Calculated properties

1. Pd₂AuIn₂ intermetallic (space group P4/mbm, no. 127): r2SCAN meta-GGA dNN(Pd–In) 2.67 Å, dNN(Pd–Au) 2.86 Å
2. K₂TlInCl₆ (potassium thallium indium chloride) (space group R3, no. 146): r2SCAN+rVV10 VBM-referenced center of mass of the occupied In 5s partial DOS -6.50 eV, In 5p electron count per atom (filled states) 1.4, Cl 3p electron count per atom (filled states) 5.5, VBM-referenced center of mass of the occupied Cl 3p partial DOS -1.76 eV
3. C₁₈H₂₀N₈O₂Pt (space group P-1, no. 2): r2SCAN+rVV10 principal EFG component Vzz at the O site -16.6 ×10²¹ V/m², asymmetry parameter of the electric field gradient at O 0.92, abs(CQ) for O 10.3 MHz, highest NQR transition frequency for O 2.76 MHz
4. NiAlON (space group P4/nmm, no. 129): r2SCAN meta-GGA average volume per atom 10.2 Å³/atom
5. LaRhAsO (space group P4/nmm, no. 129): r2SCAN meta-GGA As 4s electron count per atom (filled states) 1.6, centre of gravity of the occupied As 4s states with respect to the Fermi energy -12.15 eV, As 4p electron count per atom (filled states) 3.5, centre of gravity of the occupied As 4p states with respect to the Fermi energy -4.30 eV, O 2p electron count per atom (filled states) 4.7, centre of gravity of the occupied O 2p states with respect to the Fermi energy -4.37 eV
6. MgRhF5 (space group C2/c): r2SCAN meta-GGA dNN(Mg–F) 1.90 Å, dNN(Rh–F) 1.97 Å
7. La₄P₃Te (space group P6₃/mmc, no. 194): r2SCAN+rVV10 bulk resistivity times mean free path along the axis where the product is largest 258 ×10⁻¹⁶ Ω m²
8. Ag₅Al₇ intermetallic (space group Pmm2, no. 25): r2SCAN meta-GGA interband imaginary permittivity ε″ at 3 eV 11, interband imaginary permittivity ε″ at 5 eV 2.9
9. TlFe₂Cl₆ (thallium iron chloride) (space group C2, no. 5): r2SCAN+U+rVV10 net magnetization 0.00 μB per atom
10. La2BiNF (space group I-4m2): r2SCAN meta-GGA (remark: metallic, and in good metals electrons carry most of the heat) K/μ 2.14, vl 3.69 km s⁻¹, sound velocity vT (shear mode) 1.98 km s⁻¹, average elastic wave velocity vm 2.21 km s⁻¹, Debye temperature θD 228 K, minimum lattice thermal conductivity 0.51 W/m-K
11. HfCoSi (hafnium cobalt silicide) (space group P4/nmm, no. 129): r2SCAN meta-GGA hyperbolic spectral bandwidth Δ(ħω) 0.00 eV, average interband ε₂ between 800 and 2500 nm 28
12. NbCo₂Pd intermetallic (space group P4/mmm, no. 123): r2SCAN meta-GGA enthalpy of formation -0.08 eV/atom
13. C₄H₆CoO₆ (space group P2₁/c, no. 14): HSE06 hybrid DFT calculated Eg (direct) 4.79 eV
14. alpha-KrF₂: r2SCAN+rVV10 shifted to the HSE06 gap calculated E_onset − Eg 0.56 eV, optical absorption edge at 10 μm⁻¹ (direct transitions only) 6.12 eV, direct contribution to the absorption coefficient at 589 nm 0.00 per μm, η_max of an ideal 0.5 μm thick solar cell (direct transitions only) 0.0 %
15. Gd2HgPb3 (space group Cmmm): r2SCAN meta-GGA abs(m_spin) on Gd (SOC) 7.21 μB
16. CsCaInBr₆ (cesium calcium indium bromide) (space group P312, no. 149): r2SCAN+rVV10 dNN(In–Br) 2.69 Å, dNN(Ca–Br) 2.88 Å, dNN(Cs–Br) 3.56 Å